At the PBEsol on HSE06 geometries level, Cd on Ga's site next to interstitial Li in wurtzite GaN (P63mc) (charge +1, spin 1/2, about Cs symmetry, nucleus: N with 4 Ga at 1.94 to 1.95 Å, 2.98 Å from the atom with the most spin, mean of 2 alike) shows an isotropic hyperfine parameter A$_{iso}$ of ¹⁴N of 1.42 MHz, a ¹⁴N anisotropic hyperfine constant b (A∥ = a + 2b) of 2.37 MHz, an e²Qq/h (¹⁴N) of 0.26 MHz and a Voronoi atomic spin population ρ of 0.045 electrons.
According to r2SCAN+rVV10, a bilayer of GaSe-type GaInS2 (S-In-Ga-S from the bottom) on SnS2 with its upper layer shifted 5/12 of the cell's long diagonal from AbC CaaC stacking (sites lettered bottom to top, anions in capitals, strained to a common lattice, AbC AbbA at 1/3) (remark: not checked against measurements) has an energy relative to AbC AbbA stacking of 8.02 meV per unit cell, an interlayer gap Δz between the interfacial atomic planes of 3.142 Å and a Δφ (electrostatic potential in vacuum, above minus below) of 435.8 mV.
According to RPBE//r2SCAN+rVV10, the ligand transfer F* + B(OCH3)3 → OCH3* + BF(OCH3)2, which hands OCH3 to a top Hf atom (originally bonded to 5 F and 3 O) on m-HfO$_{2}$($\bar{1}$11) fluorinated to 18.3 F per nm² (periodic surface cell, 1.31 nm² in area) (remark: not checked against measurements; the starting site has a lower form; the surface is metastable, as it has a lower form) has a pre-reaction adsorption energy, negative for a bound state of 0.84 eV and a reaction energy ΔE = E(separated products) − E(separated reactants), lowest-energy surface structure found of -0.02 eV.
At the rev-vdW-DF2 level, solid Ga2(C4H7O3)2(Me)4 (C4H7O3 has SMILES COC(=O)C(C)[O-]) (molecular crystal, P21, Z = 2 (primitive cell)) (remark: this method missed its lab check on differences between like compounds; melting and decomposition are ignored; this method overstates metal-organics' vapor pressures, on average over tenfold; this functional's sublimation energies depend on the pseudopotentials) shows a common logarithm of the equilibrium vapor pressure in Pa at 25 °C of -1.5, a common logarithm of the equilibrium vapor pressure in Pa at 50 °C of 0.1, a common logarithm of the equilibrium vapor pressure in Pa at 100 °C of 2.5, a common logarithm of the equilibrium vapor pressure in Pa at 150 °C of 4.4 and a subl. temp. (VP = 1 mmHg) of 364 K.
According to HSE06 ΔSCF on r2SCAN geometries, a Zn atom (with a share of the trapped electrons; neighbours O at 1.95, 2.02 and 2.03 Å; nearest metal Ga at 2.53 Å; 1.72 Å from the defect) at an O vacancy (charge 0; the missing O was bonded to 1 Ga and 3 Zn; nearest metals Ga at 1.6 Å, Zn at 1.7 Å, Zn at 1.9 Å, Zn at 2.4 Å and Zn at 3.4 Å) in amorphous 2:1:3 indium-gallium-zinc oxide (remark: not checked against measurements; a learned potential made the glass) has a Zn 2p core-level shift (CLS) from the mean Zn binding energy in the pristine film of -0.15 eV.
According to DFT (r2SCAN), wurtzite GaN co-doped with Ca (16.7% of cation sites) and Si (16.7% of cation sites) ((0001) film, 0% biaxial strain, one Ga$_{32}$Ca$_{8}$Si$_{8}$N$_{48}$ SQS) (remark: not checked against measurements) has a static dielectric constant perpendicular to c at fixed strain of 10.79 and a static dielectric constant parallel to c at constant strain, ε$_{∥}$^S of 12.22.
According to optB88-vdW on rev-vdW-DF2 geometries, an ordered monolayer of the amine C4H11N (R-NH2 → RNH2*, R = butyl) on bare rutile SnO$_{2}$(110) (remark: not checked against measurements; sensitive to the slab's thickness; a small difference, which magnifies errors) has an energy change per molecule added on taking the packing density from 2.33 to 3.11 per nm² (negative if energy is released) of -2.0 eV.
According to DFT (r2SCAN), an O atom (bonded to 4 Zn; 3.05 Å from the defect) at an O vacancy holding two H (charge +2; as one H on metal and a hydroxyl; the missing O was bonded to 4 Zn; nearest metals Zn at 1.9 Å, Zn at 1.9 Å, Zn at 2.3 Å, Zn at 2.9 Å and Zn at 3.1 Å) in amorphous Ga-Zn oxide (Ga:Zn = 1:5) (remark: not checked against measurements; a learned potential made the glass; without the cell's charged background, about 0.2 eV higher per unit of positive charge; with the core hole its sign may differ) has an O 1s binding energy shift in the initial-state approximation, relative to the O mean in the pristine film of 0.14 eV and an initial-state oxygen 1s core-electron binding energy minus that of the same atom without the defect of 0.11 eV.